a-SiO₂ surface at a coverage of 4.1 OH/nm², band of the O-H stretch of hydrogen-bonded OH bonded to Si (one mode per cell) at the reacting site after the step O-H* + O-Si(nPr)Cl2* → (O)2Si(nPr)Cl* + HCl (earlier: Si(nPr)Cl3 binds at O-H and loses Cl as HCl), slab model with a cell area of 1.5 nm²; r2SCAN+rVV10 (remark: not checked against measurements; one small patch, and a learned potential made the glass; the product may have lower forms); per-cell infrared absorption intensity for light polarized normal to the surface: 5.7 km/mol